Task: estimate the result of a mean-field microkinetic model on r2SCAN+rVV10//rev-vdW-DF2 (worse than guessing on published processes) for thermal ALD of CuAl2 on Al/Cu-terminated θ-CuAl2(101) from [CuI]3, then Al(CH3)2Cl, then H2 (doses: 10 Pa for 2 s then 100 Pa for 10 s then 100 Pa for 10 s, with 5 s purges) (remark: this model missed its lab check; growth may be false or begin too cold, as the functionals may put it too far downhill; growth from the precursor alone may be false; saturation is unsure, as dense layers rebuild the surface; unlimited, CVD-like growth from an endless supply of gas, off the film's composition).
Answer: net growth per cycle (GPC) of Al at 400 °C 1300 atoms/nm² and net growth per cycle (GPC) of Cu at 400 °C 240000 atoms/nm²

Q: What does a mean-field microkinetic model on rev-vdW-DF2 (worse than guessing on published processes) give for the Ni(iPr-dad)2/purge/Al(CH₃)₃/purge thermal ALD sequence for Ni₂Al₃ on Ni₂Al₃(10-11) (Al termination) (doses: 10 Pa for 2 s then 100 Pa for 10 s, with 5 s purges, iPr-dad: 1,4-diisopropyl-1,4-diazabutadiene) (remark: this model missed its lab check; the precursor already loosens a ligand as it lands; the model has no sink for the precursor's carbon, so any that stays limits growth; saturation is unsure, as dense layers rebuild the surface; no growth of Ni2Al3, with solid AlN favoured; that may be false, as this functional puts deposition too far uphill; the amount may depend on the film's assumed reach)?
A: The net growth per cycle (GPC) of Al at 100 °C is 0.00 atoms/nm² and the net growth per cycle (GPC) of Ni at 100 °C is 0.00 atoms/nm².

Q: What does a mean-field microkinetic model on RPBE//rev-vdW-DF2 (worse than guessing on published processes) give for thermal ALD of ZrAl3 on Al-terminated D023-ZrAl3(110) from ZrCpCl3, then Al(CH3CH(CH2)CH3)3 (doses: 10 Pa for 2 s then 100 Pa for 10 s, with 5 s purges) (remark: this model missed its lab check; the model has no sink for the precursor's carbon, so any that stays limits growth; no growth of ZrAl3; that may be false, as this functional puts deposition too far uphill; the co-reactant alone keeps depositing its own metal; not yet steady)?
A: The net growth per cycle (GPC) of Al at 200 °C is 0.067 atoms/nm² and the net growth per cycle (GPC) of Zr at 200 °C is 0.00 atoms/nm².

Q: What does a mean-field microkinetic model on optB88-vdW//rev-vdW-DF2 (worse than guessing on published processes) give for thermal ALD of NiAl on Al-terminated NiAl(100) from Ni(dmap)2, then Al(CH3CH(CH2)CH3)3 (doses: 10 Pa for 2 s then 100 Pa for 10 s, with 5 s purges, dmap: 1-dimethylamino-2-propoxide) (remark: this model missed its lab check; growth from the precursor alone may be false; the precursor already loosens a ligand as it lands; the model has no sink for the precursor's carbon, so any that stays limits growth; saturation is unsure, as dense layers rebuild the surface; unlimited, CVD-like growth from an endless supply of gas, with solid C favoured; the co-reactant alone keeps depositing its own metal; not yet steady)?
A: The net growth per cycle (GPC) of Al at 100 °C is 18 atoms/nm² and the net growth per cycle (GPC) of Ni at 100 °C is 16 atoms/nm².